Task: estimate the r²SCAN+rVV10 with HSE06 band edges result for the SiGe(110)/SrMg$_{2}$Sb$_{2}$(0001) heterojunction.
Answer: valence offset (film less substrate) 0.31 eV and conduction offset (film less substrate) 0.03 eV